compound & space group & system & functional & result \\
\hline
wurtzite MgO & P63mc & - & r2SCAN & lattice constant a 3.289 Å; lattice constant c 5.034 Å \\
potassium platinum chloride K2PtCl4 & P4/mmm & Br on the Cl site, 1 in 16 & r2SCAN & lattice constant a 7.059 Å; lattice constant c 4.141 Å; mean distance from the doped site to its nearest neighbour 2.440 Å; change in volume per atom 1.046 % \\